Simulation summary

Compound, Symmetry, measured, Functional, E_f [eV atom⁻¹]
Ir6Fe5W, "Immm, no. 71", -, DFT-r2SCAN, -0.2
Ag2Au2Sn, P4/mbm, -, DFT-r2SCAN, 0.0
Zn7PdLa2, "P-4m2, no. 115", -, DFT-r2SCAN, -0.4
Ca4Si3O11H2, "Ama2, no. 40", -, DFT-r2SCAN, -3.0
AlAg3Te4, "I-42m, no. 121", -, r2SCAN+rVV10, -0.1
Cu4Ca3, "Cmcm, no. 63", -, DFT-r2SCAN, -0.1
Cs2O, P-3m1, "Cs2O (hexagonal, R-3m): formation enthalpy -346 kJ/mol (298 K)", r2SCAN+rVV10, -1.2
GaNi4Nb, "C2/m, no. 12", -, DFT-r2SCAN, -0.2
PuCu2RbBr6, "R-3, no. 148", -, r2SCAN+rVV10, -1.2
ZnNa3B5O10, "P21/c, no. 14", -, DFT-r2SCAN, -2.4
Co2Zr6N, "P21/c, no. 14", -, DFT-r2SCAN, -0.6
HfCu2K2Se4, "C2/m, no. 12", -, DFT-r2SCAN, -1.1